DFT results

LaRhSi (P4/nmm) by PET-OMat-S (machine-learned potential) => elastic constant C44 26.99 GPa, Poisson's ratio (Hill average) 0.228, longitudinal speed of sound in a polycrystal 4.118 km/s, transverse speed of sound in a polycrystal 2.444 km/s, elastic Debye temperature 290.4 K
Zn2Pt5Cu (I4/mmm) by PET-OMAD-S (machine-learned potential) => elastic constant C44 101.0 GPa, Poisson's ratio (Hill average) 0.363, longitudinal speed of sound in a polycrystal 4.133 km/s, transverse speed of sound in a polycrystal 1.916 km/s, elastic Debye temperature 265.8 K
Cu2IrMg (P4/mmm) by PET-OMAD-S (machine-learned potential) => elastic constant C44 103.5 GPa, Poisson's ratio (Hill average) 0.314, longitudinal speed of sound in a polycrystal 4.666 km/s, transverse speed of sound in a polycrystal 2.429 km/s, elastic Debye temperature 342.8 K
Sc2AgSn (Fm-3m) by DFT-r2SCAN => elastic constant C44 54.77 GPa, Poisson's ratio (Hill average) 0.343
MgCd2Hg3Te6 (P3m1) by DFT-PBEsol => elastic constant C44 11.36 GPa, Poisson's ratio (Hill average) 0.353, longitudinal speed of sound in a polycrystal 2.981 km/s, transverse speed of sound in a polycrystal 1.422 km/s, elastic Debye temperature 146.7 K
gallium(III) oxide (R-3) by PET-OMAD-S (machine-learned potential) => elastic constant C44 57.25 GPa, Poisson's ratio (Hill average) 0.292, longitudinal speed of sound in a polycrystal 6.762 km/s, transverse speed of sound in a polycrystal 3.666 km/s, elastic Debye temperature 561.4 K; vs measured: Ga2O3 (C2/m): Debye temperature 738 K; Ga2O3 (β, C2/m): Poisson's ratio 0.295 (single crystal)
CdY2ScC (P4/mmm) by PET-MAD-S 1.6 (machine-learned potential) => elastic constant C44 61.95 GPa, Poisson's ratio (Hill average) 0.210, longitudinal speed of sound in a polycrystal 5.471 km/s, transverse speed of sound in a polycrystal 3.314 km/s, elastic Debye temperature 389.9 K
RhCu2Al2 (P3m1) by PET-MAD-S 1.6 (machine-learned potential) => elastic constant C44 52.33 GPa, Poisson's ratio (Hill average) 0.326, longitudinal speed of sound in a polycrystal 5.547 km/s, transverse speed of sound in a polycrystal 2.818 km/s, elastic Debye temperature 387.5 K
LaMo2Si2C (P4/mmm) by PET-OMAD-S (machine-learned potential) => elastic constant C44 80.07 GPa, Poisson's ratio (Hill average) 0.262, longitudinal speed of sound in a polycrystal 6.364 km/s, transverse speed of sound in a polycrystal 3.614 km/s, elastic Debye temperature 474.7 K
MgPtPdSi (F-43m) by DFT-PBEsol => elastic constant C44 42.42 GPa, Drude plasma energy (mean over directions) 7.087 eV, resistivity times mean free path, ρλ (mean over directions) 8.252 10⁻¹⁶ Ω m², Poisson's ratio (Hill average) 0.425, longitudinal speed of sound in a polycrystal 4.397 km/s, transverse speed of sound in a polycrystal 1.592 km/s
RaMgPH (P3m1) by PET-MAD-S 1.6 (machine-learned potential) => elastic constant C44 21.36 GPa, Poisson's ratio (Hill average) 0.308, longitudinal speed of sound in a polycrystal 3.679 km/s, transverse speed of sound in a polycrystal 1.936 km/s, elastic Debye temperature 224.8 K
Y2ZnIn (P4/mmm) by MACE-MPA-0 (machine-learned potential) => elastic constant C44 40.39 GPa, Poisson's ratio (Hill average) 0.290, longitudinal speed of sound in a polycrystal 4.011 km/s, transverse speed of sound in a polycrystal 2.182 km/s, elastic Debye temperature 248.3 K